crystal  space group  case  functional  result
Pt3Sn  No. 65  arsenic substitutional on tin, -1.5% (110) epitaxial strain, dopant fraction 1/8  PBEsol  density of electronic states g(E) within roughly 0.4 eV on either side of the Fermi level 0.435 states/eV per atom
ZrTiC2  No. 123  neutral carbon vacancy (next to 4 Ti and 2 Zr), calculated in a cell of 32 atoms  LDA  density of electronic states g(E) within roughly 0.4 eV on either side of the Fermi level 0.267 states/eV per atom
NbTiS4  No. 31  -  PBEsol  density of electronic states g(E) within roughly 0.4 eV on either side of the Fermi level 0.445 states/eV per atom
Chevrel-phase BaMo6S8  -  bismuth substitutional on molybdenum, 8.33% Bi substitution  LDA  density of electronic states g(E) within roughly 0.4 eV on either side of the Fermi level 0.383 states/eV per atom
LaPt5  No. 191  copper substitutional on platinum (6-fold site), 10% Cu substitution  PW91  density of electronic states g(E) within roughly 0.4 eV on either side of the Fermi level 0.667 states/eV per atom
AuCu2AsSe4  No. 111  -  PBE+D4  density of electronic states g(E) within roughly 0.4 eV on either side of the Fermi level 0.528 states/eV per atom
HfMoSe3Te  No. 156  neutral antisite selenium on the hafnium sublattice, calculated in a cell of 24 atoms  r2SCAN+rVV10  density of electronic states g(E) within roughly 0.4 eV on either side of the Fermi level 0.210 states/eV per atom
Ta2NbC3  No. 164  -  optB88-vdW  density of electronic states g(E) within roughly 0.4 eV on either side of the Fermi level 0.325 states/eV per atom
Rh3Cu2Pd  P-62m  -  r2SCAN+rVV10  density of electronic states g(E) within roughly 0.4 eV on either side of the Fermi level 1.124 states/eV per atom; spin polarisation in the vicinity of the Fermi level -37.79 %; largest atomic spin magnetic moment 0.783 μB
PdNi2  No. 164  neutral palladium vacancy, calculated in a cell of 27 atoms  LDA  density of electronic states g(E) within roughly 0.4 eV on either side of the Fermi level 1.576 states/eV per atom; spin polarisation in the vicinity of the Fermi level -60.38 %; net spin magnetic moment per cell 14.79 μB; largest atomic spin magnetic moment 0.766 μB
LiC6  No. 191  boron substitutional on carbon, 5.56% B substitution  PBE+D3(BJ)  density of electronic states g(E) within roughly 0.4 eV on either side of the Fermi level 0.145 states/eV per atom
Hf8N5  No. 115  carbon substitutional on nitrogen (site 3 of 4), 1 in every 10 substituted  PBEsol  density of electronic states g(E) within roughly 0.4 eV on either side of the Fermi level 0.430 states/eV per atom